Calculated properties

- the gas-phase ligand exchange NiCl2 + SiH(CH3)3 → NiHCl + SiCl(CH3)3: ωB97M-V//ωB97X-D3(BJ) (remark: not checked against measurements) ΔH_rxn at 298 K 25.7 kJ/mol, ΔG of reaction at 100 °C and 1 bar 19.7 kJ/mol, ΔG of reaction at 200 °C and 1 bar 17.4 kJ/mol, ΔG of reaction at 300 °C and 1 bar 15.0 kJ/mol, ΔG of reaction at 400 °C and 1 bar 12.5 kJ/mol